Calculated properties

Compound	Space group	System	Method	Remark	Result	experimental value
L12 Cu3Fe	-	-	PBEsol	not the ground state	Poisson's ratio νH in the Hill approximation 0.396	-
Th2CeO6	Immm	(001) surface, 11.7 Å film	PBEsol	-	surface energy per unit area 1.3 J/m^2	-
CdAlGaTe4	I-4	-	PET-OMAD-S (machine-learned potential)	-	formation energy -0.4 eV atom⁻¹	-
InSbSeTe2	R3m	-	PET-MAD-S 1.6+D3(BJ) (machine-learned potential)	-	mean atomic volume 30 Å^3/atom	-
silver tetrachloroaluminate	C2/m	ultrathin sheet, 4L	PBE+D3(BJ)	-	cleavage energy 0.2 J/m^2	-
CoAl3	Pm-3m	-	PBEsol	-	formation energy -0.2 eV atom⁻¹	CoAl3 (phase not stated): formation enthalpy -36.4 kcal/mol (298 K)
WC-type niobium mononitride(11-20)	-	film 10.4 angstroms in thickness	PBE	-	N(E) within ~0.2 eV of EF 0.462 states/eV per atom	-
Cd3Hg3Se2Te4	P1	I substituting for Se (site 1 of 2), 1 in 4	LDA	doubtful: it includes the strain energy of another functional's geometry	substitutional energy 0.3 eV	-
TiSi	Cmmm	-	r2SCAN+rVV10	-	N(E) within ~0.2 eV of EF 0.507 states/eV per atom	-
WSiGe(0001)	P3_212	film 4.5 angstroms in thickness	SevenNet-l3i5 (machine-learned potential)	-	surface energy per unit area 1.1 J/m^2	-
HfSSe	P-3m1	ultrathin sheet, 2L	PBE0@PBE	-	calculated smallest direct gap 3.214 eV	-
Nb2HfBa3O9	P4/mmm	-	PBEsol	-	N(E) within ~0.4 eV of EF 0.173 states/eV per atom	-
tricopper antimonide	-	(100)-oriented slab, ca. 9 Å thick, outermost copper exchanged for silver	HSE06	doubtful: this k-mesh is coarse for a metal	electron work function 4.4 eV	-
VTaN2	P31m	-	PET-OMAD-S (machine-learned potential)	-	mean atomic volume 10 Å^3/atom	-
antifluorite dipotassium sulfide(111)	-	film 8.5 angstroms in thickness	TPSS	-	EA 0.9 eV	-
ordered Ba0.5Ca0.5Zr0.5Ti0.5O3	F-43m	-	PBEsol	doubtful	hole conductivity effective mass (directional harmonic mean) 1.203 m_e	-
ZrTi3Te4P2	-	sheet	LDA	doubtful: the result may have an error that comes from the set-up or the analysis	electron work function 5.2 eV	-
InAlPAs	R3m	(11-20) surface, 6.1 Å film	HSE06@PBE	-	calculated VBM–CBM gap 1.0 eV	-
CdPbSSe(11-20)	R3m	film 4.1 angstroms in thickness	HSE06@PBE	-	calculated VBM–CBM gap 2.7 eV	-
magnesium metagermanate	C2/m	neutral germanium on the magnesium site, periodic cell with 30 atoms	B3LYP	-	calculated occupied-unoccupied gap 2.620 eV	-
WNbS3Se	P3m1	neutral tungsten interstitial, 24-site supercell, all Δμ = 0 relative to the elemental phases	PBE	doubtful: it includes the strain energy of another functional's geometry	formation enthalpy 0.8 eV	-
Sn2GaAg9	P-3m1	-	MS2	doubtful: it includes the strain energy of another functional's geometry	ΔE_mix vs. Pm-3m Ag3Ga and Pm-3m Ag3Sn 11.44 meV/atom	-
indium(10-10)	P6_3/mmc	film 11.4 angstroms in thickness	PBEsol	-	surface energy per unit area 0.4 J/m^2	In (I4/mmm): mean surface energy 0.63 J/m² (generally measured just below the melting point)
ordered LiTa0.5Nb0.5O3	R3	neutral vacant tantalum site, periodic cell with 40 atoms	mBJ	-	calculated occupied-unoccupied gap 0.000 eV	-
Zr3Cu4Si2	P-62m	As substituting for Si, 25% As	LDA	-	N(E) within ~0.4 eV of EF 0.426 states/eV per atom	-
half-Heusler PbNiHf	-	-	SevenNet-0 (machine-learned potential)	-	mean atomic volume 20 Å^3/atom	-
tantalum digermanide(0001)	P6_222	film 6.7 angstroms in thickness	PBEsol	-	electron work function 4.4 eV	-
WZrTe8(100)	P422	film 6.6 angstroms in thickness	PBE	-	N(E) within ~0.2 eV of EF 0.739 states/eV per atom	-
Si4Ge3C	P-43m	-	GFN1-xTB (tight binding)	-	N(E) within ~0.4 eV of EF 0.168 states/eV per atom	-
LiNO3	R-3c	neutral N interstitial, 30-atom cell	r2SCAN	-	net μ_spin per cell 1 μ_B; largest atomic spin magnetic moment 0.193 μ_B	-
PbSi9(11-20)	R3m	film 5.9 angstroms in thickness	r2SCAN	-	calculated smallest direct gap 0.332 eV	-
ordered ZnSn0.5Si0.5O3	R3	-	rigid-ion Morse (force field)	-	vt (polycrystal) 3.906 km/s; Debye temperature from elastic constants 606.3 K	-